{"formula": "rock-salt HfN", "sg": "Fm-3m", "xc": "PBEsol", "density of states within about 0.4 eV of the Fermi level [states/eV per atom]": 0.315}